DFT results

GeSSeSn in Cm | HSE06 hybrid DFT (remark: doubtful: it relaxed to a cell whose proportions differ from the given one's by over 8%) | computed smallest valence-to-conduction band gap at the same k-point 1.529 eV | reciprocal of the direction-averaged inverse hole effective mass 0.451 m_e
CaRu$_{2}$S$_{6}$ in P$\bar{3}$1m | DFT (PBEsol) | heat of formation -0.67 eV atom⁻¹
Hg$_{3}$SSe$_{2}$ in I$\bar{4}$m2 | DFT-LDA | Hill shear modulus 14.99 GPa | Hill-averaged Young's modulus 41.51 GPa | elastic stiffness constant C$_{11}$ 86.67 GPa | elastic stiffness constant C$_{12}$ 38.64 GPa | elastic stiffness constant C$_{13}$ 54.20 GPa | elastic stiffness constant C$_{33}$ 69.45 GPa
Sc3C in P63/mcm | SevenNet-0 (machine-learned potential) (remark: without LO-TO splitting) | maximum zone-center phonon frequency (no LO-TO splitting) 482 cm⁻¹
NiPdPt$_{8}$ in P4/m, biaxially strained by -1.6% in the (001) plane | EAM (force field) (remark: without LO-TO splitting) | maximum zone-center phonon frequency (no LO-TO splitting) 192 cm⁻¹
GaHfRhRu in F$\bar{4}$3m | r2SCAN meta-GGA | crystallographic density D$_{x}$ 12.40 g/cm3 | mean distance to the closest neighbouring atom 2.699 Å | unit cell dimension a 6.233 Å | average Hf-site bond length (8 nearest neighbors) 2.699 Å
AsLiSr in P6$_{3}$/mmc | DFT (PBEsol) | heat of formation -1.04 eV atom⁻¹
As$_{5}$Ga$_{4}$In in I$\bar{4}$m2, in the unit cell of InGa$_{4}$P$_{5}$ | SOGGA11-X | computed band-gap energy 3.51 eV; vs expt.: Ga0.8In0.2As (alloy, F-43m): band gap = 1.13 eV (film, 300 K, direct; epitaxial single crystal on (100) GaAs, n = 1e17-1e18 cm-3, electroreflectance)
Ir$_{2}$ScTi in Cmmm | rev-vdW-DF2 | computed band-gap energy 0.00 eV
Co$_{2}$P$_{2}$Y in Fmmm | r2SCAN meta-GGA | V/N 13.8 Å³ per atom
VP in P-6m2 | r2SCAN meta-GGA | density of states N(E) averaged over approximately E$_{F}$ ± 0.4 eV 0.444 states/eV per atom | intraband plasma frequency ω$_{p}$ (isotropic average) 2.313 eV | intraband plasma energy for polarisation parallel to the basal plane 2.043 eV | Drude ħω_p (c-axis component) 2.774 eV | product of resistivity and electron mean free path, averaged over directions 30.97 10⁻¹⁶ Ω m² | basal-plane ρλ 36.31 10⁻¹⁶ Ω m²
MgYPt2 in P4/mmm | r2SCAN meta-GGA | ρλ along the c-axis 28.34 10⁻¹⁶ Ω m²
Hg$_{2}$Pb$_{5}$S$_{4}$Se$_{3}$ in R3m | HISS | V/N 26.4 Å³ per atom
SSe$_{3}$TeZn$_{5}$ in Imm2 | r2SCAN meta-GGA | V/N 23.2 Å³ per atom
CoMo in P4/mmm, biaxially strained by -2% in the (001) plane | DFT (PBEsol) | density of states N(E) averaged over approximately E$_{F}$ ± 0.2 eV 0.615 states/eV per atom | mean Fermi speed 5.677 10⁵ m/s | E$_{strained}$ − E$_{unstrained}$ 16.20 meV/atom | average in-plane normal stress (+ tensile, − compressive) -10.51 GPa
AlCuNiZr in P$\bar{3}$m1 | DFT (PBEsol) | B$_{0}$ 150 GPa